First-principles data

Crystal; Space group; Theory; Remark; Enthalpy of formation [eV atom⁻¹]; experiment
orthorhombic Pd-Cu-Al-Sn compound Pd2Cu7AlSn2; #44; r2SCAN meta-GGA; doubtful: it includes the strain energy of another functional's geometry; -0.17; -
cubic La4Si3 (lanthanum silicide); #220; GGA-PBEsol; -; -0.65; -
orthorhombic Pb8Mg2Te5SSe4; #38; HSE06 hybrid DFT; -; -0.59; -
orthorhombic VNbO4 (vanadium niobium oxide); #35; r2SCAN meta-GGA; doubtful: it includes the strain energy of another functional's geometry; -2.81; -
BaZrP2; R-3m; GGA-PBEsol; -; -1.20; -
tetragonal IrCoGe4 (iridium cobalt germanide); #123; MACE-MPA-0 (machine-learned potential); -; -0.19; -
monoclinic Sc2CuGe2 (scandium copper germanide); #12; HSE06 hybrid DFT; doubtful: it includes the strain energy of another functional's geometry; -0.75; -
hexagonal BaAl2O4 (barium aluminum oxide); #182; LAK; doubtful: it includes the strain energy of another functional's geometry; -3.40; BaAl2O4 (P63): formation enthalpy = -557.88 kcal/mol, or -3.456 eV/atom (298 K)
rhombohedral In5Ga2As7 (indium gallium arsenide); #160; r2SCAN+rVV10; doubtful: it includes the strain energy of another functional's geometry; -0.35; -
rhombohedral Ge7Si6C3; #160; PET-OMAD-S (machine-learned potential); -; 0.37; -
tetragonal Nb-V-Pd compound Nb6VPd; #139; HSE06 hybrid DFT; doubtful: it includes the strain energy of another functional's geometry; -0.06; -
orthorhombic HfTiMo2N2 (hafnium titanium molybdenum nitride); #74; HSE06 hybrid DFT; -; -1.14; -
tetragonal Pt-Au-Cu compound Pt4AuCu; #123; GGA-PBEsol; -; -0.01; -
tetragonal Pb2ClF5; #107; r2SCAN meta-GGA; -; -2.06; -
rhombohedral BaAu3Si (barium gold silicide); #160; DFT-LDA; doubtful: it includes the strain energy of another functional's geometry; -0.52; -
tetragonal Au-Ag-In compound Au3AgIn5; #119; r2SCAN meta-GGA; -; -0.25; -
monoclinic ReOF2; #12; r2SCAN+rVV10; -; -1.99; -
tetragonal Au-Ag compound Au4Ag5; #139; GGA-PBEsol; -; -0.05; -
orthorhombic Ni-In-Sn compound Ni10InSn5; #71; PET-OMat-S (machine-learned potential); -; -0.11; -
GaSeF; Pnnm; SevenNet-l3i5+D3(BJ) (machine-learned potential); -; -1.43; -
monoclinic Rb2BaCd2Se4 (rubidium barium cadmium selenide); #12; HSE06 hybrid DFT; -; -1.29; -
MgAg2SiTe2S2; C2; PET-MAD-S 1.6+D3(BJ) (machine-learned potential); -; -0.55; -
tetragonal K2YScTe8 (potassium yttrium scandium telluride); #89; HSE06 hybrid DFT; -; -1.03; -
trigonal Si3CGe2; #156; PET-OMAD-S (machine-learned potential); -; 0.29; -